Computed values

We ran HSE06 on Hf0.5Zr0.5O2 in the monoclinic P21/c phase, Sc substituting on 3.12% of cation sites and H on 1.56% of anion sites (fully relaxed Zr16Hf15ScO63H supercell, one special quasi-random structure) (remark: not checked against measurements) and found that its min(apc, bpc, cpc) is 5.139 Å, its intermediate pseudocubic lattice parameter is 5.181 Å and its longest pseudocubic lattice constant is 5.309 Å.
When Fe on Ga's site next to Zn on Ga's site in wurtzite GaN (P63mc) (charge -1, spin 5/2, about Cs symmetry, nucleus: N with 2 Ga at 1.91 Å, 1 Fe at 1.92 Å and 1 Zn at 2.03 Å, 1.92 Å from the atom with the most spin) is calculated with HSE06 (remark: the sign means little, as η is near 1), the quadrupolar coupling constant CQ for nitrogen-14 is 0.74 MHz and the EFG asymmetry parameter η is 0.91.
When Sb randomly substituted for Si in NiSi (Pnma, No. 62) (6% of Si sites, equivalent to 3.1 per 100 total lattice sites) is calculated with r²SCAN on PBEsol geometries, the N(EF) is 0.27 states/(eV atom).
We ran CCSD(T)//ωB97X-D3(BJ) on the gas-phase dissociative ionization e⁻ + BCl2(Me-amd) → BCl2 + Me-amd⁺ (rearranged) + 2 e⁻ (Me-amd: N,N'-dimethylacetamidinato) (remark: not checked against measurements) and found that its minimum energy thermochemically required for the reaction at 0 K is 13.58 eV.